First-principles data

At the transition-state theory on optB88-vdW//r2SCAN+rVV10 (no better than guessing on published processes) level, the initial uptake of tricarbonyl(2,3-dimethylbutadiene)ruthenium after the inhibitor acetic acid (100 Pa; a layer with a one-molecule gap in each cell wherever it stays) on bare Ru(0001) versus amorphous Si₃N₄ with 4.3 NH₂ and 4.3 NH per nm² (gas-phase precursor at a pressure of 10 Pa) (remark: r2SCAN+rVV10 missed its lab check on sticking probabilities; first steps on ideal surfaces, not a film's selectivity; one patch of a glass that a learned potential made; the slab has a lower form; this approach missed its lab check on selectivity; uptake on Ru(0001) is rough; uptake on Si3N4 is rough) shows a log10 of the uptake rate on Ru(0001) over that on Si3N4 (150 °C) of -8.9, a log10 of the uptake rate on Ru(0001) over that on Si3N4 (250 °C) of -7.7 and a log10 of the uptake rate on Ru(0001) over that on Si3N4 (350 °C) of -6.8.